{"formula": "amorphous Ga-Zn mixed oxide with a molar Ga-to-Zn ratio of 2:1", "case": "Ga atom (bonded to 4 O at 1.81 to 1.91 Å) (the higher in coupling of 2 such), defect-free, quenched sample 2", "xc": "LAK on r2SCAN geometries", "remark": "such values missed their lab check; a learned potential made the glass", "quadrupole coupling C_Q of ⁷¹Ga [MHz]": 27.8}
{"formula": "non-crystalline HfO₂ with 6.7 surface OH groups per square nanometer", "case": "reaction O-H* + Hf(MeCp)2Me2 → O-Hf(MeCp)Me2* + MeCpH (Hf(MeCp)2Me2 = dimethylbis(methylcyclopentadienyl)hafnium) at a full inhibitor layer of butanethiol (bound by BuSH + OH* → C4H9S* + H2O; 3.3 per nm²), less one molecule per cell,, 1.19 nm² cell", "xc": "r2SCAN+rVV10", "remark": "not checked against measurements; one patch of a glass that a learned potential made", "reaction energy (from the separated reactants to the adsorbed products) [eV]": -0.84}
{"formula": "parallel bilayer InSe sliding from the AbbA BccB to the AbbA CaaC configuration", "case": "under a vertical pressure of 4 GPa, sites lettered from the bottom, anions in capitals", "xc": "LDA", "remark": "not checked against measurements", "2D elastic constant C11 of one layer [N/m]": 57.5, "2D elastic constant C12 of one layer [N/m]": 16.5}
{"formula": "AuAl", "sg": "P21/m", "case": "Al vacancy, cell with β = 92°", "xc": "RPBE", "remark": "the same calculation in r2SCAN missed its lab check on diffusion in compounds", "migration barrier (along b) [eV]": 0.62, "activation energy of diffusion, formation plus migration (along b, stoichiometric crystal at 300 °C) [eV]": 1.29, "migration barrier counted from the lowest metastable state on its path (along b) [eV]": 0.47}
{"formula": "amorphous Ga-Zn mixed oxide with a molar Ga-to-Zn ratio of 1:1", "case": "Ga atom (with a share of the trapped electrons; neighbours O at 1.82, 1.90 and 1.90 Å; nearest metal Ga at 2.36 Å; 1.72 Å from the defect) at an O vacancy (charge 0; the missing O was bonded to 3 Ga; nearest metals Ga at 1.5 Å, Ga at 1.7 Å, Ga at 2.7 Å, Zn at 3.1 Å and Zn at 3.2 Å)", "xc": "HSE06 ΔSCF on r2SCAN geometries", "remark": "not checked against measurements; a learned potential made the glass", "core-level Ga 2p binding-energy shift (relative to its element's mean in the defect-free film) [eV]": -0.65}
{"formula": "diffusion of the Si vacancy along the coincidence interface of tetragonal MoSi2(110) with Si-terminated 3C-SiC(111)", "case": "matched at 4:9 surface cells, rotated by 0.1°, SiC strained by -2% and -2.3%", "xc": "PBEsol", "remark": "the same calculation in r2SCAN missed its lab check; an idealized interface", "migration barrier (along [-111]) [eV]": 0.94, "migration barrier (in the plane, perpendicular to [-111]) [eV]": 0.94, "migration barrier in the easiest direction minus the bulk's [eV]": 0.35, "migration barrier in the easiest direction minus the bulk's, plus the segregation energy [eV]": -0.56}
{"formula": "the gas-phase ion-pair formation e⁻ + Zr(tBu)Cl3 → Zr(tBu)Cl2⁺ + Cl⁻ + e⁻", "xc": "B2GP-PLYP-D3(BJ)//ωB97X-D3(BJ)", "remark": "not checked against measurements", "thermochemical threshold energy at 0 K [eV]": 8.12}
{"formula": "(2×1)-reconstructed Si(100) surface with one Si–OH and one Si–H per dimer, all Si–OH on the same side of the row", "case": "Mo atom (bonded to 2 O and 2 Cl, and to O of the surface) of intact adsorbed MoO2Cl2, coverage 0.85 per nm²", "xc": "r2SCAN+rVV10", "remark": "at best metastable, as a reacted form is lower", "bond length Mo-O [Å]": 1.69, "shortest bond length Mo-Cl [Å]": 2.27, "longest bond length Mo-Cl [Å]": 2.32, "bond length Mo-O (to the surface) [Å]": 2.26, "height above the adsorbate-free surface's top heavy atom [Å]": 1.1}
{"formula": "precursor complex in the gas-phase ligand metathesis of AlCl₃ with AlH(CH₃)₂ giving AlHCl₂ and Al(CH₃)₂Cl", "case": "singlet", "xc": "ωB97X-D3(BJ)", "Al-Cl distance (bond that the reaction breaks) [Å]": 2.24, "Al-Cl Mayer bond order (bond that the reaction breaks)": 0.73, "Al-H distance (bond that the reaction breaks) [Å]": 1.57, "Al-H Mayer bond order (bond that the reaction breaks)": 0.96, "Al-H distance (bond that the reaction forms) [Å]": 3.87, "Al-H Mayer bond order (bond that the reaction forms)": 0.00}
{"formula": "Sr-substituted InGaZnO₄ (R3m, 25% of the Zn sublattice, 3.1×10²¹ cm⁻³)", "case": "crystal with Ga and Zn in separate layers, periodic array of neutral dopants, at the undoped r2SCAN lattice, no spin-orbit coupling", "xc": "r2SCAN", "remark": "not checked against measurements", "number of free carriers per dopant in the host's bands": 0.00}
{"formula": "gas-phase dissociative ionization e⁻ + SnMeI → SnMe⁺ + I + 2 e⁻", "xc": "ωB97M-V//ωB97X-D3(BJ)", "remark": "not checked against measurements", "thermochemical threshold energy at 0 K [eV]": 9.43}
{"formula": "gas-phase reaction BiH2Cl → BiH + HCl", "xc": "PBE0-D3(BJ)", "remark": "not checked against measurements; spin-orbit coupling is treated only roughly", "reaction enthalpy at 298 K [kJ/mol]": 76.7, "reaction entropy at 298 K and 1 bar [J/(mol K)]": 113}
{"formula": "a-In–Ga–Zn–O with cation ratio In:Ga:Zn = 1:2:1", "case": "Zn atom (neighbours O at 1.87, 1.95 and 1.96 Å; nearest metal Ga at 2.98 Å; 1.88 Å from the defect) at an O vacancy (charge +1; the missing O was bonded to 2 Ga and 1 Zn; nearest metals Ga at 1.9 Å, Zn at 1.9 Å, Ga at 1.9 Å, Ga at 3.1 Å and Ga at 3.3 Å)", "xc": "r2SCAN", "remark": "a learned potential made the glass; the structure isn't a minimum in HSE06; this form is never the stable one in HSE06", "net s spin on the atom (in its PAW sphere) [electrons]": 0.007, "net p spin on the atom (in its PAW sphere) [electrons]": 0.021, "net d spin on the atom (in its PAW sphere) [electrons]": 0.015}
{"formula": "the reaction cyclo[C(CHCH3)CHCHCHCHCH]* + O* → cyclo[C(CHCH2)CHCHCHCHCH]* + OH* on Mo(111)", "xc": "harmonic transition-state theory on RPBE//rev-vdW-DF2", "log10 of the forward rate constant in s⁻¹ (200 °C, per site at unit coverages)": 7.9, "log10 of the forward rate constant in s⁻¹ (300 °C, per site at unit coverages)": 8.8, "log10 of the forward rate constant in s⁻¹ (400 °C, per site at unit coverages)": 9.5, "log10 of the backward rate constant in s⁻¹ (300 °C, per site at unit coverages)": 9.6}
{"formula": "HCOOH adsorbed on the Ru (101̄5) facet", "xc": "rev-vdW-DF2", "remark": "this method missed its lab check; some starts fell apart, so it may be short-lived", "adsorption energy (negative if bound) [eV]": -1.31, "formation energy (against H2O(g), CH4(g) and H2(g)) [eV]": 0.66}
{"formula": "H_i near the m-HfO₂(001)/a-SiO₂ interface", "case": "4.4 Å into the amorphous SiO2 from interface 2, bonded to 1 O at charge +1, bonded to 1 Si at charge -1", "xc": "HSE06", "remark": "one site in one model; its depth differs with its charge; this method missed its lab check; includes rebonding", "mass-weighted displacement ΔQ between the charge states (+1/-1) [amu^½ Å]": 8.3}
{"formula": "clean α-Al₂O₃(0001) surface", "case": "top Al atom (originally bonded to 3 O) carrying 3 Cl and 1 py (the surface has 3 H on its O atoms; py = pyridine), 1.37 nm² cell", "xc": "r2SCAN+rVV10", "remark": "a state may be metastable", "Bader charge of the Al atom [e]": 2.51, "total Bader charge of the ligands [e]": -2.51, "outward displacement of the Al atom [Å]": 2.14, "length of the Al atom's shortest bond to the surface [Å]": 1.77, "number of the Al atom's remaining bonds to the surface": 1}
{"formula": "gaseous Zn(CF3)⁻", "case": "singlet, anion of: (trifluoromethyl)zinc", "xc": "ωB97X-D3(BJ)", "Hirshfeld charge on the Zn atom [e]": -0.36, "Hirshfeld charge on the trifluoromethyl ligand [e]": -0.64}
{"formula": "InGaZnO₄ (amorphous, low density, 4.75 g/cm³)", "case": "O atom (of a hydroxyl; neighbours Ga at 1.96 Å (which has 3 O), Ga at 2.17 Å (5 O), In at 2.22 Å (5 O); H at 1.002 Å; 1.0 Å from the defect) at an O vacancy holding two H (charge +2; as one H on metal and a hydroxyl; the missing O was bonded to 1 Ga and 2 Zn; nearest metals Ga at 1.8 Å, Zn at 2.5 Å, Zn at 2.8 Å, In at 3.1 Å and Ga at 3.7 Å)", "xc": "HSE06 ΔSCF on r2SCAN geometries", "remark": "a learned potential made the glass; without the cell's charged background, about 0.2 eV higher per unit of positive charge", "core-level O 1s binding-energy shift (relative to its element's mean in the defect-free film) [eV]": 2.15}
{"formula": "the intermediate in the aqueous cleavage of the Si-O bond of Si(OH)-O at a bridgehead of the cage Si(OSiH2O)3SiH (a cluster model of SiO2) by HF2⁻", "case": "3 further explicit waters, etchant at 1 mol/L, associative path; at this point: adduct", "xc": "ωB97M-V/SMD//B3LYP-D4", "Si-O Wiberg bond order (bond to the leaving group)": 0.49, "intrinsic atomic orbital charge on the central Si [e]": 1.90, "intrinsic atomic orbital charge on the leaving O [e]": -1.01, "Si-F Wiberg bond order (new bond)": 0.49}
{"formula": "free-standing (101) slab of polar orthorhombic (Pca21) ZrO₂ with 8 cation layers", "case": "polar axis c, in-plane lattice relaxed, with areas as cut, with 1 × (OH⁻ added on the positive face and H⁺ added on the negative face) per 37 Å² cell", "xc": "HSE06 on r2SCAN+rVV10 geometries", "remark": "not checked against measurements; sensitive to the arrangement of H; the k-mesh can miss a band edge", "ionisation energy (polarization's positive face) [eV]": 6.92, "ionisation energy (polarization's negative face) [eV]": 6.95, "electron affinity (polarization's positive face) [eV]": 1.66, "electron affinity (polarization's negative face) [eV]": 1.69, "theoretical band gap (counting any surface states) [eV]": 5.26}
{"formula": "gas-phase dissociative ionization e⁻ + MoO2Cl2(py) → MoOCl2(py) + O⁺ + 2 e⁻", "case": "py: pyridine", "xc": "B2GP-PLYP-D3(BJ)//ωB97X-D3(BJ)", "remark": "not checked against measurements; a ground state's spin is unsure", "thermochemical threshold energy at 0 K [eV]": 19.55}
{"formula": "CdMg₃", "sg": "P6₃/mmc", "case": "r2SCAN structure", "xc": "r2SCAN", "product ρλ of resistivity and mean free path (constant mean free path, along a) [×10⁻¹⁶ Ω m²]": 13.7, "product ρλ of resistivity and mean free path (constant mean free path, along c) [×10⁻¹⁶ Ω m²]": 15.2, "product ρλ of resistivity and mean free path (constant mean free path, from the conductivity's mean over directions) [×10⁻¹⁶ Ω m²]": 14.2}
{"formula": "O on N's site in a stack of monoclinic ZrO2(010) between TiN(001) electrodes with 5.5 more O per nm²", "case": "in the electrode's outer plane at interface 1, at a site bonded to 5 Ti, 9.2×10¹³ per cm²", "xc": "r2SCAN", "remark": "one site in one model; not checked against measurements", "formation energy at the electrode's Fermi level (against O2 molecules and N2 molecules) [eV]": -2.53}
{"formula": "magnesium oxide", "case": "phosphorus incorporated on the magnesium sublattice, charge +1", "xc": "HSE06", "distance from P to O (the 3 nearest O) [Å]": 1.72, "stretching force constant between P and O (the 3 nearest O) [eV/Å²]": 8.8, "distance from P to O (the 4th to 6th nearest O) [Å]": 2.48, "stretching force constant between P and O (the 4th to 6th nearest O) [eV/Å²]": -0.3}
{"formula": "gaseous Hf(vinyl)Cl3", "case": "name: trichloro(vinyl)hafnium", "xc": "ωB97M-V without VV10//ωB97X-D3(BJ)", "dipole moment [D]": 1.61}
{"formula": "SiC", "sg": "F-43m", "case": "recoiling C atom, bonded to 4 Si, 184-atom cell at 0 K, kicked about 3° off [111], 68° from pointing at a bonded neighbour, on a line that passes 1.6 Å from the Si atom 3.2 Å ahead, one trajectory after a recoil of 20.6 eV", "xc": "r2SCAN molecular dynamics", "distance of the struck atom from its site (at 24.14 fs) [Å]": 2.80, "distance of the struck atom from its site (at 36.26 fs) [Å]": 3.57, "distance of the struck atom from its site (at 53.8 fs) [Å]": 4.07, "distance of the struck atom from its site (at 81.77 fs) [Å]": 3.69, "distance of the struck atom from its site (at 120.54 fs) [Å]": 3.36, "distance of the struck atom from its site (at 182 fs) [Å]": 3.06}
{"formula": "clean Ge(100)-p(2×2) surface with asymmetric dimers", "case": "C atom (bonded to H and 2 C; one of 5 alike) of intact adsorbed aniline, coverage 0.78 per nm²", "xc": "r2SCAN ΔSCF on r2SCAN+rVV10 geometries", "remark": "not checked against measurements; less sure, as electrons probably drifted into a level that the hole pulls down", "core-level C 1s binding-energy shift (relative to C bonded to H and 2 C in gaseous aniline, 1.39 and 1.39 Å from its heavy neighbours) [eV]": -0.13, "final-state (screening) part of the C 1s shift (relative to C bonded to H and 2 C in gaseous aniline, 1.39 and 1.39 Å from its heavy neighbours) [eV]": -1.73}
{"formula": "gas-phase reaction Co(acac)(CO)2 → Co(acac)(CO) + CO", "case": "acac: acetylacetonato", "xc": "a collision-limit estimate on PBE0-D3(BJ)", "remark": "not checked against measurements; a ground state's spin is unsure", "log10 of an upper bound on the high-pressure rate constant in s⁻¹ (200 °C)": 7.3, "log10 of an upper bound on the high-pressure rate constant in s⁻¹ (300 °C)": 9.1, "log10 of an upper bound on the high-pressure rate constant in s⁻¹ (400 °C)": 10.3}
{"formula": "gaseous CFBr2I", "case": "name: dibromofluoroiodomethane", "xc": "PBE0-D3(BJ)//ωB97X-D3(BJ)", "remark": "not checked against measurements", "vertical electron affinity [eV]": 0.88, "adiabatic electron affinity [eV]": 1.81, "anion vertical detachment energy [eV]": 2.78}
{"formula": "wurtzite GaN co-doped with Be on 8.33% of cation sites and O on 8.33% of anion sites", "case": "stress-free, one quasi-random Ga44Be4N44O4 cell, uniform polarization reversal through the layered hexagonal structure", "xc": "HSE06 on r2SCAN+rVV10 geometries", "remark": "not checked against measurements", "switching barrier [meV per formula unit]": 436.9}
{"formula": "gaseous Ga(NH2)2⁻", "case": "singlet, anion of: diamidogallium", "xc": "ωB97X-D3(BJ)", "Ga-N distance (center to ligand) [Å]": 1.953, "N-Ga-N angle [degrees]": 95}